Calculated properties

Formula, System, Method, Remark, Molecular adsorption energy (negative if bound) [eV]
"methylated amorphous SiO2 (a model of SiOCH), with 2.8 Si-CH3 and 1.4 OH per nm²", "octylphosphonic acid adsorbed, 2.90 nm² cell", rev-vdW-DF2//r2SCAN+rVV10, not checked against measurements; one patch of a glass that a learned potential made; the slab may have a lower form, -1.38